Calculated properties

PdTe, (112̄0) slab, roughly 10 Å in thickness, outermost Pd sites occupied by Pt / TM / computed energy band gap: 0.00 eV
AlNb₂C MAX phase [No. 194], Mg incorporated on the Al sublattice (Mg_Al), x_Mg = 25% / r²SCAN+D3(BJ)-ATM+SOC / mean density of states in a window of roughly ±0.4 eV centred on EF: 0.404 states/eV per atom
NbTi₅ [No. 38] / PBEsol / bulk modulus: 123 GPa
CuHfSc [No. 129], (1 0 0)-oriented surface, thickness t = 4.7 Å / PBEsol / vacuum work function: 3.62 eV
AlGaSb₂ [No. 29] / MVS / computed energy band gap: 0.54 eV
Au₄Ti₃Hf [No. 42] / r2SCAN / mean density of states in a window of roughly ±0.4 eV centred on EF: 0.706 states/eV per atom / spin polarization near EF: 21.43 % / G_VRH: 51.35 GPa / Young's modulus E in the Hill approximation: 137.8 GPa / largest local spin magnetic moment μ_spin: 1.090 μB / mixing enthalpy with respect to Pmma TiAu and Pmma HfAu: -14.17 meV per atom
NbScSr₂O₆ [No. 14], (0 1 0)-oriented surface, thickness t = 8.5 Å / r²SCAN+rVV10 (remark: doubtful: it includes the strain energy of another functional's geometry) / surface formation energy: 1.53 J m-2
Pd₁₃Te₃ [No. 227], Cu incorporated on the Pd sublattice (Cu_Pd) (next to 1 Te), 1 in every 26 substituted / PBEsol / substitution energy E_sub: 0.30 eV
stannite-type ZnCu₂GeS₄, Cl incorporated on the S sublattice (Cl_S), x_Cl = 5% / PBEsol / net spin magnetic moment per cell: 0.998 μB / largest local spin magnetic moment μ_spin: 0.164 μB
Cr3Si-type PtTi₃ / PBEsol / heat of formation: -0.68 eV per atom
Al7P4Sb3 [R3] / r2SCAN / volume: 23.9 Å³/atom
AlIn₇P₄As₄ [No. 35] / r2SCAN / computed width of the largest electronic gap close to EF: 0.803 eV / computed electronic gap between occupied and empty levels: 0.803 eV